First-principles data

With r2SCAN+rVV10 with HSE06 band edges, we obtain for the V_Ag defect in AgAlSiSe4 (space group I-4) (in the growth that favours it most) (remark: further charges may be stable) a formation energy with Fermi level at valence band top (charge 0) of 1.02 eV and a formation energy with Fermi level at valence band top (charge -1) of 1.17 eV.
Calculations on the V_Co^{×} defect in B2 ScCo (Co-rich) with r²SCAN yield a unrelaxed formation energy of 1.42 eV and a change of net moment of 1.9 μB.
With r2SCAN with HSE06 band edges, we obtain for F on O's site in Ba2LaTaO6 (space group P21/c) (site 4e at 0.2 0.0 0.27, in the growth that favours it most) (remark: further charges may be stable) a formation energy with Fermi level in mid gap of -0.85 eV.
Calculations on the (100) face of La3InO3 (space group C2/m) (O termination above O and La) with r²SCAN yield a tensile surface stress averaged over directions of 0.5 N/m.
Calculations on GaAlF4 (space group C2/m) with r2SCAN+rVV10 yield a volume of 13 Å³/atom.
With r²SCAN, we obtain for dilute-limit Zr incorporation in SrMo6S8 (space group R-3) (remark: it replaces Mo) a heat of solution at saturation of 0.68 eV and a change of volume of 5.5 Å³ per solute atom.
Calculations on K on Ba's site in BaZnF4 (space group Cmc21) with r2SCAN with HSE06 band edges (remark: further charges may be stable) yield a unpaired electrons (charge 0) of 1 and a unpaired electrons (charge -1) of 0.00.
With HSE06, we obtain for the W_Hf-V_Hf associate in monoclinic hafnium oxide (space group P21/c) (remark: W_Hf–v_Hf(+2) can rearrange into a lower defect; the host may rearrange around W_Hf–v_Hf(+2); a lower state of W_Hf–v_Hf(+2) may be missing; W_Hf–v_Hf can rearrange into a lower defect; the host may rearrange around v_Hf(0)) a binding energy (positive if they attract) (W_Hf(+2) + v_Hf(0) → W_Hf–v_Hf(+2)) of -0.16 eV.
With r²SCAN, we obtain for the (10-11) face of MgZn2-type BaMg2 (Mg termination above Mg and Mg and, on the other side, Ba termination above Ba and 2 Mg) a mean surface energy of 0.59 J/m² and a mean tensile surface stress averaged over directions of 0.3 N/m.
Calculations on the (100) face of CaAuAl (space group Pnma) (Ca termination above Al) with r²SCAN yield a work function of 2.7 eV.
With HSE06, we obtain for the Ge_La-Si_La associate in hexagonal lanthanum oxide (remark: some electrons of Ge_La–Si_La(-4) may be the host's own; Ge_La–Si_La(-4) may not be converged; the host may rearrange around Ge_La–Si_La(-4)) a net spin moment (charge -4) of 0 μB.
With r2SCAN with HSE06 band edges, we obtain for the Ge_Zn defect in zinc metagermanate ilmenite (in the growth that favours it most) a formation energy with Fermi level at valence band top (charge +2) of -5.23 eV and a formation energy with Fermi level at valence band top (charge 0) of 2.22 eV.
With r²SCAN, we obtain for a neutral Mn vacancy in MnFe4B2P (space group I4/mcm) (Mn-rich) a formation energy of 1.4 eV.
Calculations on the Si_Al-Ti_Al associate in wurtzite aluminum nitride with r²SCAN yield a transition level above valence band (+2/+1) of 2.58 eV, a transition level above valence band (+1/0) of 3.82 eV and a transition level above valence band (0/-1) of 4.83 eV.
Calculations on the (110) surface of Cu2Sc2O5 (space group Pna21) (ending in CuO over half a plane of Sc2O2 and ScO3) with r²SCAN yield a surface energy of 1.2 J/m2.
Calculations on the V_Te defect in digallium pentatelluride (space group Cc) (site 4a at 0.0 0.24 0.73, in the growth that favours it most) with r2SCAN+rVV10 with HSE06 band edges (remark: further charges may be stable) yield a formation energy with Fermi level in mid gap of 1.14 eV.
Calculations on the (01-1) surface of NH4Zn4(NH3)(PO4)3 (space group P-1) (ending in H (out of H2O) over O, HO (out of H2O) and N) with r²SCAN yield a surface energy of 0.6 J/m2.
Calculations on La3YO6 (space group Ia-3) with r²SCAN yield a formation energy of -3.7 eV/atom.
With r²SCAN, we obtain for the (100) surface of MoCoB (space group Pnma) (ending in half a plane of Mo over Mo and, on the other side, ending in half a plane of Mo over Co) a mean surface energy of 4.04 J/m² and a mean tensile surface stress averaged over directions of 3.1 N/m.
Calculations on the (111) surface of Cs2GeCl6 (space group Fm-3m) (ending in Cs over 3 Cl) with r2SCAN+rVV10 yield a tensile surface stress averaged over directions of 0.1 N/m.
With r2SCAN with HSE06 band edges, we obtain for the F_i defect in lithium hexafluoroantimonate (space group R-3) (in the growth that favours it most) a formation energy with Fermi level in mid gap of 2.29 eV.
Calculations on the Mg_Y defect in YAl3N4 (space group Cm) with r2SCAN with HSE06 band edges (remark: Its formation energy is below zero at every Fermi level, so either the crystal takes up this defect in bulk, or a competing phase that would limit it isn't listed) yield a unpaired electrons (charge +1) of 0.00, a unpaired electrons (charge 0) of 1 and a unpaired electrons (charge -1) of 0.00.
Calculations on the (10-10) face of MnCu4In (space group P63mc) (MnCuIn termination above 2 Cu) with r²SCAN yield a moment within spheres of topmost atoms (Mn) of 4.25 μB.
Calculations on the (0001) face of LaYPt2Ga2 (space group P-3m1) (PtGa termination above Y) with r²SCAN yield a work function of 4.5 eV.